{"compound": "baddeleyite-type hafnium(IV) oxide", "system": "V_O–Zr_Hf complex, 0 charge state, on the oxygen site with 4 hafnium neighbors between 2.14 and 2.25 Å", "method": "r²SCAN", "remark": "such values missed their lab check", "initial-state ΔEB(O 1s), defective minus perfect crystal, for a single atom 3.1 Å from the defect centre (lower signed value of 2 site types there) [eV]": 0.02, "initial-state O 1s core-level binding energy shift relative to the pristine crystal for an atom 3.1 Å from the defect center (higher value of 2 inequivalent site types at that distance) [eV]": 0.19, "O 1s binding energy shift relative to defect-free bulk in the initial-state approximation (single atom 3.3 Å from the defect centre) [eV]": 0.09, "O 1s binding energy shift relative to defect-free bulk in the initial-state approximation (single atom 3.5 Å from the defect centre) [eV]": 0.00, "O 1s binding energy shift relative to defect-free bulk in the initial-state approximation (single atom 3.8 Å from the defect centre) [eV]": 0.02, "O 1s binding energy shift relative to defect-free bulk in the initial-state approximation (single atom 4.6 Å from the defect centre) [eV]": 0.05}
{"compound": "antiferrodistortive strontium titanium trioxide", "system": "V_Ti, charge state -4", "method": "r²SCAN", "remark": "such values missed their lab check", "initial-state chemical shift of the O 1s binding energy with respect to the defect-free host, averaged over 6 atoms located 2.1 Å from the center of the defect [eV]": -0.56}
{"compound": "β-gallium sesquioxide", "space_group": "C2/m, No. 12", "system": "V_O–In_Ga complex, q = 0, sites: O (3 Ga at 1.84–1.94 Å) and Ga (4 O at 1.84–1.87 Å)", "method": "r²SCAN", "remark": "such values missed their lab check", "initial-state O 1s core-level binding energy shift relative to the pristine crystal, averaged over 2 atoms at 3.1 Å from the defect center (lower value of 2 inequivalent site types at that distance) [eV]": -0.18, "initial-state O 1s core-level binding energy shift relative to the pristine crystal for an atom 3.1 Å from the defect center (higher value of 2 inequivalent site types at that distance) [eV]": 0.07, "O 1s binding energy shift relative to defect-free bulk in the initial-state approximation (single atom 3.4 Å from the defect centre) [eV]": 0.28, "O 1s binding energy shift relative to defect-free bulk in the initial-state approximation (single atom 3.5 Å from the defect centre) [eV]": 0.23, "O 1s binding energy shift relative to defect-free bulk in the initial-state approximation (single atom 3.6 Å from the defect centre) [eV]": 0.01}
{"compound": "α-Al2O3", "space_group": "R-3c", "system": "C on O's site next to interstitial H, charge +3", "method": "r²SCAN", "remark": "such values missed their lab check", "O 1s binding energy shift relative to defect-free bulk in the initial-state approximation (single atom 1.7 Å from the defect centre) [eV]": 3.44, "O 1s binding energy shift relative to defect-free bulk in the initial-state approximation (single atom 1.9 Å from the defect centre) [eV]": 3.62, "initial-state ΔEB(O 1s), defective minus perfect crystal, for a single atom 2.4 Å from the defect centre (lower signed value of 2 site types there) [eV]": 1.13, "initial-state O 1s core-level binding energy shift relative to the pristine crystal for an atom 2.4 Å from the defect center (higher value of 2 inequivalent site types at that distance) [eV]": 1.24, "O 1s binding energy shift relative to defect-free bulk in the initial-state approximation (single atom 2.7 Å from the defect centre) [eV]": 1.54, "O 1s binding energy shift relative to defect-free bulk in the initial-state approximation (single atom 2.8 Å from the defect centre) [eV]": 1.32}
{"compound": "hafnium zirconate", "space_group": "Pc, No. 7", "system": "H_i–Si_Hf complex, polar orthorhombic, layer-by-layer Hf/Zr ordering on (001), defect charge +1", "method": "r²SCAN", "remark": "such values missed their lab check", "O 1s binding energy shift relative to defect-free bulk in the initial-state approximation (single atom 3.0 Å from the defect centre) [eV]": 0.23, "O 1s binding energy shift relative to defect-free bulk in the initial-state approximation (single atom 3.1 Å from the defect centre) [eV]": 0.24, "O 1s binding energy shift relative to defect-free bulk in the initial-state approximation (single atom 3.7 Å from the defect centre) [eV]": 0.12, "O 1s binding energy shift relative to defect-free bulk in the initial-state approximation (single atom 3.8 Å from the defect centre) [eV]": 0.25, "O 1s binding energy shift relative to defect-free bulk in the initial-state approximation (single atom 3.9 Å from the defect centre) [eV]": 0.38, "O 1s binding energy shift relative to defect-free bulk in the initial-state approximation (single atom 5.1 Å from the defect centre) [eV]": 0.29}
{"compound": "α-quartz silicon(IV) oxide", "space_group": "P3_221, No. 154", "system": "K_i–Ge_Si complex, charge state +1", "method": "r²SCAN", "remark": "such values missed their lab check", "initial-state O 1s core-level binding energy shift relative to the pristine crystal for an atom 3.2 Å from the defect center (higher value of 2 inequivalent site types at that distance) [eV]": 1.21, "O 1s binding energy shift relative to defect-free bulk in the initial-state approximation (single atom 3.4 Å from the defect centre) [eV]": 0.99, "Si 2p binding energy shift relative to defect-free bulk in the initial-state approximation (single atom 3.7 Å from the defect centre) [eV]": 1.11, "O 1s binding energy shift relative to defect-free bulk in the initial-state approximation (single atom 3.7 Å from the defect centre) [eV]": 1.18, "Si 2p binding energy shift relative to defect-free bulk in the initial-state approximation (single atom 3.8 Å from the defect centre) [eV]": 0.90, "O 1s binding energy shift relative to defect-free bulk in the initial-state approximation (single atom 4.2 Å from the defect centre) [eV]": 1.01}
{"compound": "InGaZnO4", "space_group": "P2/m", "system": "Ga on In's site, Ga and Zn ordered in rows, charge 0, on the In site with 6 O at 2.17 to 2.23 Å", "method": "r²SCAN", "remark": "such values missed their lab check", "initial-state chemical shift of the O 1s binding energy with respect to the defect-free host, averaged over 4 atoms located 2.0 Å from the center of the defect [eV]": 0.02, "initial-state chemical shift of the O 1s binding energy with respect to the defect-free host, averaged over 2 atoms located 2.1 Å from the center of the defect [eV]": -0.03, "initial-state chemical shift of the O 1s binding energy with respect to the defect-free host, averaged over 2 atoms located 3.4 Å from the center of the defect [eV]": 0.01, "O 1s binding energy shift relative to defect-free bulk in the initial-state approximation (single atom 4.0 Å from the defect centre) [eV]": 0.04}
{"compound": "monoclinic ZrO2", "space_group": "P21/c", "system": "interstitial C, charge +4", "method": "r²SCAN", "remark": "such values missed their lab check", "O 1s binding energy shift relative to defect-free bulk in the initial-state approximation (single atom 4.4 Å from the defect centre) [eV]": 0.99, "O 1s binding energy shift relative to defect-free bulk in the initial-state approximation (single atom 4.6 Å from the defect centre) [eV]": 0.93}
{"compound": "cubic diindium trioxide", "system": "H_i–Zn_In complex, 0 charge state, on the indium site with 6 oxygen neighbors between 2.13 and 2.23 Å", "method": "r²SCAN", "remark": "such values missed their lab check", "O 1s binding energy shift relative to defect-free bulk in the initial-state approximation (single atom 4.0 Å from the defect centre) [eV]": 0.19, "initial-state ΔEB(O 1s), defective minus perfect crystal, for a single atom 4.1 Å from the defect centre (lower signed value of 2 site types there) [eV]": 0.04, "initial-state O 1s core-level binding energy shift relative to the pristine crystal for an atom 4.1 Å from the defect center (higher value of 2 inequivalent site types at that distance) [eV]": 0.19}
{"compound": "A-type lanthanum sesquioxide", "system": "N_O, -1 charge state, on the oxygen site with 4 lanthanum neighbors between 2.37 and 2.45 Å", "method": "r²SCAN", "remark": "such values missed their lab check", "initial-state chemical shift of the O 1s binding energy with respect to the defect-free host, averaged over 3 atoms located 3.0 Å from the center of the defect [eV]": -0.12, "initial-state chemical shift of the O 1s binding energy with respect to the defect-free host, averaged over 3 atoms located 3.2 Å from the center of the defect [eV]": -0.13, "initial-state chemical shift of the O 1s binding energy with respect to the defect-free host, averaged over 4 atoms located 3.9 Å from the center of the defect [eV]": -0.10}
{"compound": "rutile germanium(IV) oxide", "space_group": "P4_2/mnm, No. 136", "system": "V_O–N_O complex, charge state -1", "method": "r²SCAN", "remark": "such values missed their lab check", "O 1s binding energy shift relative to defect-free bulk in the initial-state approximation (single atom 3.4 Å from the defect centre) [eV]": -0.27, "O 1s binding energy shift relative to defect-free bulk in the initial-state approximation (single atom 3.6 Å from the defect centre) [eV]": -0.62, "O 1s binding energy shift relative to defect-free bulk in the initial-state approximation (single atom 3.9 Å from the defect centre) [eV]": -0.27}
{"compound": "bixbyite yttrium sesquioxide", "system": "V_Y–F_O complex, charge state -2, at the Y site with 6 O neighbors at 2.28 Å", "method": "r²SCAN", "remark": "such values missed their lab check", "initial-state O 1s core-level binding energy shift relative to the pristine crystal for an atom 3.7 Å from the defect center (higher value of 2 inequivalent site types at that distance) [eV]": -0.37, "O 1s binding energy shift relative to defect-free bulk in the initial-state approximation (single atom 3.9 Å from the defect centre) [eV]": -1.27}
{"compound": "zinc monoxide", "system": "Si_Zn–Na_Zn complex, charge state +1", "method": "r²SCAN", "remark": "such values missed their lab check", "initial-state O 1s core-level binding energy shift relative to the pristine crystal for an atom 3.6 Å from the defect center (higher value of 2 inequivalent site types at that distance) [eV]": 0.40}
{"compound": "rhombohedral LaAlO3", "space_group": "R-3c", "system": "vacancy of Al, charge -3", "method": "r²SCAN", "remark": "such values missed their lab check", "initial-state chemical shift of the O 1s binding energy with respect to the defect-free host, averaged over 6 atoms located 2.1 Å from the center of the defect [eV]": -1.03}